Simulation summary

Q: What does r²SCAN+rVV10 give for wurtzite ZnO with 4.17% Li and 4.17% In on the cation sublattice (stress-free, one quasi-random Zn44Li2In2O48 cell)?
A: The density ρ is 5.707 g/cc, the effective polar-mode frequency perpendicular to the c-axis is 399 cm^-1 and the effective polar phonon frequency parallel to c is 373 cm^-1.

Q: What does r²SCAN+rVV10 give for wurtzite GaN doped with 33.3% Y on the cation sites ((0001) film at -3% biaxial strain, one quasi-random Ga32Y16N48 cell)?
A: The density ρ is 5.818 g/cc, the effective polar-mode frequency perpendicular to the c-axis is 487 cm^-1 and the effective polar phonon frequency parallel to c is 447 cm^-1.

Task: estimate the PBEsol result for a random distribution of V on the Si sublattice of VSi2 (space group #180) (5.8 per 100 lattice sites, or 9% of the Si sites).
Answer: density ρ 4.90 g/cc and volumetric strain with respect to the ideal crystal with an equal number of sites (error bar of at least 0.5 percentage points) 0.7 %

Q: What does r²SCAN+rVV10 give for polar orthorhombic (Pca21) Hf0.5Zr0.5O2 with Sn on 6.25% of the cation sites and uncompensated vacancies on 1.56% of the O sites (stress-free, one quasi-random Hf15Zr15Sn2O63 cell)?
A: The density ρ is 8.178 g/cc and the effective frequency of the polar lattice vibrations is 304 cm^-1.

Q: What does r²SCAN+rVV10 give for w-Al0.75Sc0.25N with 12.5% Si and 4.17% compensating vacancies on the cation sublattice (stress-free, one quasi-random Al28Sc12Si6N48 cell)?
A: The density ρ is 3.343 g/cc, the effective polar-mode frequency perpendicular to the c-axis is 613 cm^-1 and the effective polar phonon frequency parallel to c is 473 cm^-1.

Q: What does r²SCAN+rVV10 give for wurtzite AlN with 4.17% Zn and 4.17% Sn on the cation sublattice (stress-free, one quasi-random Al44Zn2Sn2N48 cell)?
A: The density ρ is 3.635 g/cc, the effective polar-mode frequency perpendicular to the c-axis is 656 cm^-1 and the effective polar phonon frequency parallel to c is 602 cm^-1.

Q: What does r²SCAN+rVV10 give for Ge-doped, O-deficient polar orthorhombic Pca2_1 Hf0.5Zr0.5O2 with Ge on 3.12% of cation sites and uncompensated vacancies on 1.56% of O sites (stress-free, one quasi-random Zr16Hf15GeO63 cell)?
A: The density ρ is 8.063 g/cc and the effective frequency of the polar lattice vibrations is 300 cm^-1.

Task: estimate the r²SCAN+rVV10 result for Sc2O3, amorphous phase (remark: a learned potential made the glass).
Answer: density (ρ) 3.88 g/cc